Computed values

With GGA-PBEsol, we obtain for Al4Co2Ru3Ta [Amm2] a unit cell dimension a of 3.033 Å, a unit cell dimension b of 4.179 Å, a unit-cell parameter c of 20.60 Å, a D_calc of 9.032 g/cm^3, a mean distance to the closest neighbouring atom of 2.515 Å and a shortest interatomic distance of 2.418 Å.
Calculations on AlCuNi [I4mm] with r²SCAN yield a unit cell dimension a of 2.901 Å and a unit-cell parameter c of 8.380 Å.
Calculations on InAs (indium monoarsenide) [P4_2/mnm] with r²SCAN yield a unit cell dimension a of 7.452 Å and a unit-cell parameter c of 4.327 Å.
Calculations on In3N8Sc2Y3 [Cm] with r²SCAN yield a unit cell dimension a of 21.69 Å, a unit cell dimension b of 3.350 Å and a unit-cell parameter c of 5.776 Å.